Q: What does SOGGA give for La$_4$Te$_2$SeS (P2/m)?
A: The V/N is 28.7 A^3/atom.

Q: What does SevenNet-0 (machine-learned potential) give for a (10$\bar{1}$0) slab of RuCoCu (P$\bar{3}$m1) (film thickness 8.9 Å)?
A: The specific surface energy is 2.14 J m-2.

Q: What does MS1 give for Fe$_3$Si$_4$ (C2/m) (remark: doubtful: it includes the strain energy of another functional's geometry)?
A: The formation energy is -0.07 eV atom⁻¹.

Task: estimate the HSE06 result for the Zn$_\text{In}$ defect (site 4 of 4) in Ca$_2$LaIn$_9$ (P4/mmm) (1-in-18 replacement).
Answer: N(E) within ~0.4 eV of E$_F$ 0.409 states/eV per atom